Simulation summary

## Bi4As2Se3 (P-3m1, No. 164)
HSE06 with spin-orbit coupling results
band gap by HSE06 with spin-orbit coupling: 0.04 eV
inversion energy by HSE06 (negative if inverted): 0.16 eV

## In4Sb3As (P-43m)
HSE06 with spin-orbit coupling results
band gap by HSE06 with spin-orbit coupling: 0.00 eV
inversion energy by HSE06 (negative if inverted): -0.03 eV

## BiScTe3 (R3m, No. 160)
HSE06 with spin-orbit coupling results
band gap by HSE06 with spin-orbit coupling: 0.02 eV

## wurtzite indium antimonide
HSE06 with spin-orbit coupling results
band gap by HSE06 with spin-orbit coupling: 0.10 eV
inversion energy by HSE06 (negative if inverted): 0.10 eV